Computed values

| Crystal | Case | Theory | Length of the Ga-C bond before it breaks [Å] |
|---|---|---|---|
| otherwise clean GaAs(001)-c(4×4)α | reaction C2H5* → C2H5(g) (desorption of a radical) at a surface Ga atom, a neighbouring As bears nothing, the dimer is the middle one of its block, 1.28 nm² cell | r²SCAN+rVV10 | 1.98 |